Calculated properties

At the diffusion Monte Carlo on cohesion (with LDA's fixed nodes) level, rhombohedral MgB9N [No. 166] shows a DMC cohesive energy of 5.91 eV per atom. According to r2SCAN+U, orthorhombic MnSnF4 [No. 36] has a bulk elastic modulus of 34 GPa.